DFT results

crystal	symmetry	functional	Abbe value
NH4PH2Se2	Cmme	r2SCAN+rVV10 shifted to the HSE06 gap	10
MgPd2F8	C2/m	r2SCAN shifted to the HSE06 gap	7.1
KBrCl	C2/m	r2SCAN+rVV10 shifted to the HSE06 gap	11
RbF4	P1	r2SCAN shifted to the HSE06 gap	9.1
C10H7BF2N2O2	P-1	r2SCAN+rVV10 shifted to the HSE06 gap	9.0
C12H10Br2N2Zn	P-1	r2SCAN+rVV10 shifted to the HSE06 gap	6.8
K2PdF5	P4/mmm	r2SCAN shifted to the HSE06 gap	2.7
C14H11F6N2OP	P-1	r2SCAN+rVV10 shifted to the HSE06 gap	5.7